r2SCAN run on Sr₃SiO (R3̄c, rhombohedral) finished: r2SCAN high-frequency relative permittivity = 12.06
r2SCAN run on lead fluorobromide (PbBrF) (P4/nmm, tetragonal) finished: r2SCAN high-frequency relative permittivity = 4.98
r2SCAN run on CsNa₂PS₄ (Pmn2₁, orthorhombic) finished: r2SCAN high-frequency relative permittivity = 3.66
r2SCAN run on InGa2Se2S (P1) finished: r2SCAN high-frequency relative permittivity = 6.66